We ran r2SCAN+rVV10 on a full inhibitor layer of (dimethylamino)dimethyl(3,3,3-trifluoropropyl)silane (bound by SiMe2(C2H4CF3)(NMe2) + H* → SiC5H10F3* + C2H7N) on amorphous Al2O3 with 7.2 OH per nm² (1.11 nm² cell, 1.8 molecules per nm²) (remark: one patch of a glass that a learned potential made; the slab has a lower form) and found that its mean d_Si-O at the adsorbate-surface interface is 1.61 angstrom, its mean d_F-Al at the adsorbate-surface interface is 2.29 angstrom, its average Bader charge on each molecule's largest adsorbed fragment is 0.81 e and its inhibitor-induced change in the dipole moment of the cell, relative to the uninhibited surface, positive if its positive end points away from the surface is 0.13 e Å.